Compound  Case  Method  Remark  Lower limit of the common logarithm of the Cu(111)-to-SiO<sub>2</sub> uptake-rate ratio at 150 °C  Lower limit of the common logarithm of the Cu(111)-to-SiO<sub>2</sub> uptake-rate ratio at 250 °C  Lower limit of the common logarithm of the Cu(111)-to-SiO<sub>2</sub> uptake-rate ratio at 350 °C  Upper bound on log10 of the uptake-rate ratio, Cu(111) to SiO<sub>2</sub>, at 150 °C  Upper bound on log10 of the uptake-rate ratio, Cu(111) to SiO<sub>2</sub>, at 250 °C  Upper bound on log10 of the uptake-rate ratio, Cu(111) to SiO<sub>2</sub>, at 350 °C
clean (111) surface of copper in comparison with amorphous SiO<sub>2</sub> bearing 4.1 OH per square nanometer  initial uptake of HfCl4 after the inhibitor diethyl sulfide (100 Pa; a layer with a one-molecule gap in each cell wherever it stays), precursor partial pressure 10 Pa  transition-state theory on rev-vdW-DF2//r²SCAN+rVV10 (no better than guessing on published processes)  this method missed its lab check on sticking probabilities; first steps on ideal surfaces, not a film's selectivity; one patch of a glass that a learned potential made; the limits are for a further step that takes 1 s or no time; the slab has a lower form; this approach missed its lab check on selectivity; uptake on Cu(111) is rough  -8.7  -9.8  -10.1  0.1  0.4  0.9